r²SCAN run on orthorhombic bismuth(III) selenide, [010]–[001] shear strain: +1.5% finished: electron effective mass m* = 0.30 mₑ; vs experiment: unstrained Bi2Se3 (trigonal, R-3m): electron mass 0.15 m_e (density-of-states)
r²SCAN run on barium fluoride (BaF2) (space group P63/mmc, no. 194), under 16 GPa pressure finished: electron effective mass m* = 0.53 mₑ
GGA-PBEsol run on lithium gallium aluminum oxide Li2GaAlO4 (space group Pmn21, no. 31) finished: electron effective mass m* = 0.42 mₑ
r²SCAN run on Ag4Cd2SiGeS8 (space group Pm), +1% biaxial strain in the (001) plane finished: electron effective mass m* = 0.19 mₑ
HSE run on CN (space group Pnnm, no. 58), under 8 GPa pressure (remark: doubtful: the k-points may have missed a band edge, or a crossing of bands) finished: electron effective mass m* = 1.00 mₑ
vdW-DF2 run on C34H44 (space group P-1, no. 2), under 1.5 GPa pressure finished: electron effective mass m* = 3.38 mₑ
TASK run on PbTaNO2 (space group P4mm, no. 99), at the lattice parameters of CaTaNO2 (remark: doubtful) finished: electron effective mass m* = 0.60 mₑ
SCAN run on lutetium aluminum niobium oxide Lu2AlNbO7 (space group Cm, no. 8) (remark: doubtful) finished: electron effective mass m* = 2.65 mₑ